First-principles data

Q: What does HSE06-D3(BJ)//r2SCAN+rVV10 with a ωB97M-V cluster correction give for the reaction O-GaEt2* + N2H4 → O-GaEt(NHNH2)* + C2H6 (co-reactant's ligand exchange; following O-H* + GaEt3 → O-GaEt2* + C2H6; the grafted Ga is bonded to one O and one OH of the surface) on α-cristobalite SiO2(101) with 4.9 single silanols per nm² (1.63 nm² cell) (remark: not checked against measurements; includes a rearrangement of the surface)?
A: The adsorption energy before reaction (negative if bound) is -1.11 eV.

Task: estimate the rev-vdW-DF2//r2SCAN+rVV10 result for the etch step (*N)3SiF + HF(g) → (*N)2SiF2 + *NH (HF breaking the Si-N back bond) on β-Si$_{3}$N$_{4}$(10$\bar{1}$0) with NH$_{2}$ and NH coverages of 4.5 and 4.5 nm⁻² (in-plane cell area of 1.32 nm²) (remark: not checked against measurements).
Answer: adsorption energy before reaction (negative if bound) -0.92 eV, reaction energy (from the separated reactants to the product) -0.36 eV and reaction energy (from the separated reactants to the product, at the best site found) -0.61 eV

Task: estimate the r2SCAN+rVV10 result for the reaction O-H* + Mn(iPr-amd)2 → O-Mn(iPr-amd)* + HiPr-amd (first ligand exchange; iPr-amd = N,N'-diisopropylacetamidinato) on hydroxyl-terminated α-Al$_{2}$O$_{3}$(0001), 15.3 bridging OH per nm² (surface supercell of 1.37 nm²) (remark: not checked against measurements; a bond of the adsorbed molecule has already changed).
Answer: adsorption energy before reaction (negative if bound) -1.37 eV

Q: What does HSE06-D3(BJ)//r2SCAN+rVV10 with a ωB97M-V cluster correction give for the etch step (*Si)3SiBr + NH3(g) → (*Si)3Si(NH2) + HBr(g) (NH3 replacing Br) on Si(111), with one Br on each top Si atom (1.15 nm² cell) (remark: not checked against measurements)?
A: The adsorption energy before reaction (negative if bound) is -0.15 eV, the reaction energy (from the separated reactants to the separated products) is 0.44 eV, the reaction energy (from the separated reactants to the adsorbed products, before desorption) is 0.19 eV and the desorption energy of the gaseous product is 0.25 eV.

Task: estimate the r2SCAN+rVV10 result for the reaction O-H* + SiH3(NiPr2) → O-SiH3* + HNiPr2 (first ligand exchange) on wurtzite ZnO(10$\bar{1}$0) surface, hydroxylated to 3.0 terminal OH nm⁻² and 3.0 bridging OH nm⁻², with 3.0 H$_{2}$O nm⁻² (surface supercell of 1.34 nm²) (remark: not checked against measurements).
Answer: adsorption energy before reaction (negative if bound) -0.71 eV, reaction energy (from the separated reactants to the separated products) -0.23 eV, reaction energy (from the separated reactants to the separated products, at the best site found) -0.76 eV, reaction energy (from the separated reactants to the adsorbed products, before desorption) -0.99 eV and desorption energy of the gaseous product 0.75 eV

Q: What does HSE06-D3(BJ)//r2SCAN+rVV10 give for the reaction Al(CH3)3(g) → Al(CH3)2* + CH3* (dissociative adsorption; Al(CH3)2 goes to the N rest atom and CH3 to the Al adatom) at an adatom and the nearest rest atom (bare Al and bare N) on clean (2×2)-reconstructed AlN(000$\bar{1}$) with aluminum adatoms (surface supercell of 1.00 nm²) (remark: not checked against measurements)?
A: The adsorption energy before reaction (negative if bound) is -3.89 eV.

Task: estimate the HSE06-D3(BJ)//r2SCAN+rVV10 with a CCSD(T) cluster correction result for the etch step (*GeH)(*Si)2Si(OH) + HCl(g) → (*GeH)(*Si)2SiCl + H2O(g) (HCl replacing OH) on Si$_{0.5}$Ge$_{0.5}$(100) fully covered by OH–Si–Ge–H dimers, with the adsorbates on alternating sides of the row (reactant geometry at Si: r(Si–O) = 1.66, r(Si–Si) = 2.35 and 2.36, r(Si–Ge) = 2.47 Å, scissile bond 1.66 Å, A$_{cell}$ = 1.22 nm²) (remark: not checked against measurements; one random arrangement of the alloy).
Answer: adsorption energy before reaction (negative if bound) -0.40 eV, reaction energy (from the separated reactants to the separated products) -0.25 eV, reaction energy (from the separated reactants to the adsorbed products, before desorption) -0.60 eV and desorption energy of the gaseous product 0.36 eV

Q: What does rev-vdW-DF2//r2SCAN+rVV10 give for the reaction AsH3(g) + Cl* → AsH2* + HCl(g) (exchange with a surface group; the two bonds swap partners) at a surface Ge atom on Cl-covered Ge(110) (1.36 nm² cell) (remark: not checked against measurements; includes the strain of a crowded layer)?
A: The adsorption energy before reaction (negative if bound) is -0.27 eV, the reaction energy (from the separated reactants to the separated products) is -0.28 eV, the reaction energy (from the separated reactants to the adsorbed products, before desorption) is -0.47 eV and the desorption energy of the gaseous product is 0.20 eV.

Q: What does RPBE//r2SCAN+rVV10 give for the reaction N2H4 → NH2* + NH2* (dissociative adsorption) on clean (110) surface of Nb (surface supercell of 1.23 nm²) (remark: not checked against measurements)?
A: The adsorption energy before reaction (negative if bound) is -0.82 eV and the reaction energy (from the separated reactants to the product) is -3.61 eV.

Task: estimate the rev-vdW-DF2//r2SCAN+rVV10 result for the etch step CHF3(g) → CF2 (near the surface, with no covalent bond to it) + F (on 1 C) + H (on 1 C) (CHF3 breaking its C-F bond) on clean C(100)-(2×1) diamond with symmetric dimers (in-plane cell area of 1.01 nm²) (remark: not checked against measurements; its electronic state is in doubt; r2SCAN+rVV10's magnetism here may be an artefact).
Answer: adsorption energy before reaction (negative if bound) -0.22 eV and reaction energy (from the separated reactants to the product) -0.63 eV

Task: estimate the ωB97M-V//r2SCAN+rVV10 result for the ligand transfer F* + TiCl4 → Cl* + TiFCl3, which hands Cl to a top Al atom (originally bonded to 5 F) on amorphous form of AlF$_{3}$ (cell area 1.39 nm²) (remark: not checked against measurements; one site of one small amorphous model).
Answer: adsorption energy before reaction (negative if bound) -0.80 eV, reaction energy (from the separated reactants to the separated products) 0.06 eV, reaction energy (from the separated reactants to the adsorbed products, before desorption) -0.99 eV and desorption energy of the gaseous product 1.04 eV

Q: What does RPBE//r2SCAN+rVV10 give for the ligand transfer F* + SiCl2(CH3)2 → Cl* + SiFCl(CH3)2, which hands Cl to a top Ga atom (originally bonded to 6 F) on GaF$_{3}$(01$\bar{1}$2) (6-fold coordinated site) (cell area 2.01 nm²) (remark: not checked against measurements)?
A: The adsorption energy before reaction (negative if bound) is 0.13 eV, the reaction energy (from the separated reactants to the separated products) is -0.53 eV, the reaction energy (from the separated reactants to the adsorbed products, before desorption) is -0.58 eV and the desorption energy of the gaseous product is 0.05 eV.